Calculated properties

Q: What does optB88-vdW//rev-vdW-DF2 give for the reaction Ru(cymene)(tmm)* → Ru(CH2C(CH)CH2)(cymene)* + H* on Ru(0001) precovered with 5.0 H per nm² (1.59 nm² cell, cymene: p-cymene, tmm: trimethylenemethane) (remark: the same calculation in rev-vdW-DF2 missed its lab check on clean surfaces' barriers; the search may have missed a lower arrangement of the layer)?
A: The activation energy from the adsorbed reactant is 0.61 eV.

Task: estimate the rev-vdW-DF2 result for the dissociation of adsorbed MoCl into adsorbed Mo and Cl on Mo(111) (remark: this method missed its lab check).
Answer: activation energy from the adsorbed reactant 0.39 eV